PBEsol on r2SCAN+rVV10 geometries gives a free-standing (0001) film of 4 cation layers cut from hexagonal (P-3m1) La₂O₃ (planes indexed in a 3.9 × 3.9 × 6.1 Å lattice, (2×2) surface mesh, loading of 1 H₂O/53 Å² on each face) (remark: not checked against measurements; it may have no barrier to the lower form; only metastable) a ΔE relative to bulk P-3m1 hexagonal phase and free H₂O (0 K) of 223.2 meV per cation.